DFT results

1. half-Heusler BiCoHf: r2SCAN with the gap of HSE06, with independent particles extinction coefficient k of the film at 365 nm 2.85, film n at 365 nm 4.30
2. Mo3Ag2Te6 (P-31m, No. 162): r2SCAN+rVV10, with independent particles extinction coefficient k of the film at 365 nm 2.16, film n at 365 nm 3.65
3. ordered W0.5Mo0.5Si2 (P4/mmm, No. 123): r2SCAN, with independent particles extinction coefficient k of the film at 365 nm 2.41, film n at 365 nm 4.57
4. Sc2SiS (R-3m, No. 166): r2SCAN, with independent particles extinction coefficient k of the film at 365 nm 1.84, film n at 365 nm 2.29